Computed values

Within rev-vdW-DF2, SiCl3F* → SiCl2F* + Cl* on the Si-terminated tetragonal MoSi2(112) surface (remark: this method missed its lab check) is found to have a barrier height from the adsorbed reactant to the transition state of 0.59 eV and an E_a,app (from the gas-phase reactant) of 0.20 eV.
dissociation of adsorbed SiHF2 into SiF2* and H* on Si-terminated NbSi2(10-12) was studied in optB88-vdW//rev-vdW-DF2 (remark: the same calculation in rev-vdW-DF2 missed its lab check), where its barrier height from the adsorbed reactant to the transition state equals 0.29 eV.
Within RPBE//rev-vdW-DF2, the reaction Rh(acac)(CO)2* → Rh(acac)(CO)* + CO* on Rh(111) precovered with 5.1 H per nm² (1.57 nm² cell, acac: acetylacetonate) is found to have a barrier height from the adsorbed reactant to the transition state of 0.29 eV, an E_a,app (from the gas-phase reactant) of -0.38 eV and a transition-state destabilization relative to the clean surface, both energies referenced to the gas (positive = less stable) of 0.06 eV.
the reaction IrF4* → IrF3* + F* on Ir(111) was studied in r2SCAN+rVV10//rev-vdW-DF2 (remark: the same calculation in rev-vdW-DF2 missed its lab check), where its barrier height from the adsorbed reactant to the transition state equals 0.27 eV.
Within rev-vdW-DF2, the surface reaction chd(ads) → cyclo[CH2CHCHCHCHCH](ads) + H(ads) on Mo(110) (chd: 1,3-cyclohexadiene) (remark: this method missed its lab check) is found to have a barrier height from the adsorbed reactant to the transition state of 0.24 eV and an E_a,app (from the gas-phase reactant) of -2.43 eV.
Within rev-vdW-DF2, NHNH_ad → 2 NH_ad on Cu(111) (remark: this method missed its lab check) is found to have a barrier height from the adsorbed reactant to the transition state of 0.71 eV and an E_a,app (from the gas-phase reactant) of -0.25 eV.
Within r2SCAN+rVV10//rev-vdW-DF2, TiCl4* dissociation to TiCl3* and Cl* on C54-phase TiSi2(131) with mixed Si/Ti termination (indexed with a < b < c) (remark: the same calculation in rev-vdW-DF2 missed its lab check; the saddle has no imaginary mode on a rigid slab; it probably has a faster way to split) is found to have a barrier height from the adsorbed reactant to the transition state of 0.19 eV and an E_a,app (from the gas-phase reactant) of -3.31 eV.
Ta(CH3O)2(NH)* dissociation into Ta(CH3O)(NH)* + CH3O* on the nitrogen-terminated (10-11) surface of ε-TaN was studied in optB88-vdW//rev-vdW-DF2 (remark: the same calculation in rev-vdW-DF2 missed its lab check; an earlier saddle may be higher), where its barrier height from the adsorbed reactant to the transition state equals 1.22 eV.
Within RPBE//rev-vdW-DF2, the reaction Al(Me-amd)(CH3)2* → Al(Me-amd)(CH3)* + CH3* on Ru(0001) (Me-amd: N,N'-dimethylacetamidinate) (remark: a bond is so stretched that an adsorbate may be little more than its pieces) is found to have a barrier height from the adsorbed reactant to the transition state of 0.09 eV.
dissociation of adsorbed CH3CH2C into CH3CHC* and H* on Si-terminated NiSi2(111) was studied in r2SCAN+rVV10//rev-vdW-DF2 (remark: the same calculation in rev-vdW-DF2 missed its lab check), where its barrier height from the adsorbed reactant to the transition state equals 0.79 eV.
Within r2SCAN+rVV10//rev-vdW-DF2, the dissociation step CH3NC(CH3)(O)NCH3(ad) → MeC(NMe)2(ad) + O(ad) on Ni(111) (Me-amd: N,N'-dimethylacetamidinate) (remark: the same calculation in rev-vdW-DF2 missed its lab check) is found to have a barrier height from the adsorbed reactant to the transition state of 0.12 eV.
Al(Me-amd)Cl* → AlCl* + Me-amd* on the Al/Ir-terminated IrAl(110) surface (Me-amd: N,N'-dimethylacetamidinate) was studied in optB88-vdW//rev-vdW-DF2 (remark: the same calculation in rev-vdW-DF2 missed its lab check), where its barrier height from the adsorbed reactant to the transition state equals 0.32 eV.